Simulation summary

Calculations on monoclinic C17H13N (C2/c) with r2SCAN+rVV10 shifted to the HSE06 gap yield a principal refractive index at 589 nm (axis inclined 5° to c) of 1.62, a refractive index along the b axis at 589 nm of 1.97 and a refractive index at 589 nm for light polarized almost perpendicular to the bc plane of 2.17. With r2SCAN+U shifted to the HSE06 gap, we obtain for monoclinic cesium uranium fluoride Cs3UF7 (Cm) an index of refraction at 19° to the a-axis for a wavelength of 589 nm of 1.49, a principal refractive index at 589 nm (axis inclined 20° to c) of 1.50 and a refractive index along the b axis at 589 nm of 1.50.